Computed values

| Crystal | Space group | System | Method | Remark | ²⁹Si isotropic hyperfine coupling constant [MHz] | ²⁹Si anisotropic hyperfine parameter b (with A∥ = a + 2b) [MHz] |
|---|---|---|---|---|---|---|
| β-Si3N4 | P63/m | Ti on Si's site next to a vacancy of N, charge -3, spin 1, on the N site with 3 Si at a mean 1.74 Å, about Cs symmetry, nucleus: Si with 4 N at 1.67 to 1.77 Å, 2.95 Å from the atom with the most spin, mean of 2 alike | PBEsol on HSE06 geometries | the ground state is unsure; the isotropic part lacks core polarization | -11.5 | 0.67 |